Calculated properties

Crystal; Symmetry; Case; Method; Remark; Computed band gap [eV]; observed
Ag4HfSc; #123; (110) facet, 9.9 Å film; HSE06 hybrid DFT; -; 0.0; -
NbLi3O4; #31; -; DD-PBE0; -; 8.2; -
NbHf3C2Si2; #156; -; DFT (PBEsol); -; 0.0; -
Al2In4Sr3; #12; (010) facet, 7.3 Å film; HSE06 hybrid DFT; -; 0.0; -
Ta4N5; #87; (100) facet, 13.6 Å film; HSE06 hybrid DFT; -; 0.0; -
Sc5S2; C2/c; (100) surface, 14.5 Å film; r2SCAN+D3(BJ); -; 0.0; -
MgC2; P42/mnm; (100) surface, 3.9 Å film; DFT-LDA; -; 3.2; -
Hf5Fe4Ga; P4/mmm; (101) surface, 9.2 Å film; HSE06 hybrid DFT; -; 0.0; -
L12 Pt3Sn; Pm-3m; (111) surface, 11.6 Å film; DFT-LDA; -; 0.0; -
ordered Ga0.5Al0.5P0.5As0.5; #156; (11-20) facet, 3.9 Å film; HSE06 hybrid DFT; -; 2.7; -
ZnCuRhHf; #216; (110) facet, 10.9 Å film; HSE06 hybrid DFT; -; 0.0; -
ordered PbZn0.5Hg0.5Te2; #10; -; vdW-DF2; -; 0.0; -
Rb2SiH5F; #107; -; HSE06 hybrid DFT; -; 3.9; -
ScSbS2; C2/c; -; DFT-LDA; -; 0.0; -
Cs2CdF4; I4/mmm; -; HSE06 hybrid DFT; -; 6.1; -
Sc2Si3; #43; -; HSE06 hybrid DFT; -; 0.0; -
CoNiCu2; R3m; (11-20) surface, 7.4 Å film; HSE06 hybrid DFT; -; 0.0; -
WHfBaN4; #11; (100) facet, 10.8 Å film; HSE12; -; 2.7; -
Rb2HfCl6; -; (10-11) film, about 12 Å thick ({111} on the underlying cubic axes), with K for the outermost Rb; HSE06 hybrid DFT; doubtful: the cells may differ in a second way, such as a distortion that only some of them made, so their differences needn't come from the stated change; 5.7; -
AgMg3Ca2; #194; -; HSE06 hybrid DFT; -; 0.0; -
Cd3S2Te; #44; -; HSE06 hybrid DFT; -; 1.4; -
ordered Ga0.75Al0.25P0.25Sb0.75; #156; (11-20) facet, 4.2 Å film; DFT-LDA; -; 1.5; -
InAu; -; (001) slab, about 13 Å thick, with Sn for the outermost In; HSE06 hybrid DFT; -; 0.0; -
AgAuPdCa; #119; (100) facet, 8.3 Å film; r2SCAN meta-GGA; -; 0.0; -
Sn5Se5S; C2/m; (010) surface, 8.7 Å film; HSE06 hybrid DFT; -; 0.0; -
TaTi; #129; (001) facet, 12.9 Å film; r2SCAN+rVV10; -; 0.0; -
SnHf3Zn4O12; #2; -; HSE06 hybrid DFT; -; 4.3; -
RuBe2; #194; (10-10) facet, 11.2 Å film; HSE06 hybrid DFT; -; 0.0; bulk RuBe2 (phase not stated): band gap = 0 eV (a metal, no gap)
ZnTiZr4; #123; (110) facet, 6.5 Å film; DFT-LDA; -; 0.0; -
TlCs2Sb; #44; (100) facet, 9.2 Å film; HSE06 hybrid DFT; -; 1.1; -
In2CuPd3; #123; -; HSE12s; -; 0.0; -
Ga2SiTe; I-42d; -; GLLB-SC; -; 1.4; -